DFT results

Task: estimate the WC result for NbCu3 (I4/mmm).
Answer: near-Fermi-level density of states (DOS, window half-width ≈ 0.2 eV) 0.382 states/eV per atom and average Fermi velocity 4.011 10⁵ m/s